Co, thin film exposing the (110) face, about 9 Å thick, with Ir for the outermost Co; DFT-PBE; net spin moment 1.24 μ_B/atom
InO$_{3}$Sc (R-3); SevenNet-l3i5+D3(BJ) (machine-learned potential) (remark: without LO-TO splitting); maximum zone-center phonon frequency (no LO-TO splitting) 609 1/cm
S$_{3}$W (P4/ncc), nanosheet, 2 layers; DFT-HSE06; theoretical VBM–CBM gap 1.63 eV
CoGePtSi (Pmn2$_{1}$), (100) surface plane, 3.5 Å film; DFT-r2SCAN; work function Φ 4.80 eV
ordered InP$_{0.25}$As$_{0.75}$ (Pm); DFT-PBEsol; enthalpy of formation -0.18 eV/atom
Mg2GaAl3O8 (C2/m), Na substituting for Mg, 1 in 4; SevenNet-0 (machine-learned potential); substitution energy 4.32 eV
rock salt BaS (Fm-3m), (110) surface plane, 11.4 Å film; DFT-PBE; ionization energy 3.72 eV; vs lab value: BaS (cubic, Fm-3m): ionisation energy 4.9 eV (298 K, photoelectric threshold)
O$_{2}$Ru, thin film exposing the (100) face, about 11 Å thick; DFT-PBEsol; work function Φ 5.69 eV
Hf3Si3N8 (R3), C substituting for N (next to 2 Si), 1 in 16; DFT-PBEsol; net spin magnetisation per cell 1 μB; largest single-site spin moment (m$_{max}$) 0.507 μB
AlIn (R-3m), Si substituting for In, 1 in 16; DFT-PBE; cell length a 3.151 angstrom; average bond length at the dopant site (12 nearest neighbors) 3.040 angstrom; atomic volume change ΔΩ/Ω$_{0}$ -1.754 %
AlB3N2P2 (Cm), (010) surface, 6.1 Å film; DFT-PBEsol; electron affinity (EA) 4.00 eV
Nb3Ti5Si8 (Cmmm), neutral Ti vacancy (site 3 of 3), 32-atom cell; DFT-r2SCAN; density of states N(E) averaged over approximately E$_{F}$ ± 0.4 eV 0.588 states/eV per atom